Computed values

gaseous TaCl3(OH), name: trichloro(hydroxo)tantalum; ωB97M-V//ωB97X-D3(BJ) (remark: not checked against measurements); vertical ionization energy 7.58 eV; adiabatic ionization energy 6.79 eV; vertical electron affinity 0.94 eV
vacancy on the O sublattice at the 180° ferroelectric domain wall on (010) in polar orthorhombic (Pca2₁) HfO2, with the tetragonal pattern reversed and the polar layers in register, which is locally Pbca, charge 0, defect at (0.25, 0.75, 0.25) of the non-polar parent's cell, 3-fold O site, one defect per 106 Å² of wall, wall moving with oxygen crossing the cation plane; r²SCAN on r²SCAN+rVV10 geometries (remark: not checked against measurements); barrier for the wall to step through the defect (easier direction) 1.366 eV; barrier for the wall to step through the defect (harder direction) 1.422 eV; highest overall climb for the wall to pass the defect (easier direction) 1.648 eV; highest overall climb for the wall to pass the defect (harder direction) 1.659 eV; barrier for the same area of wall without the defect 1.609 eV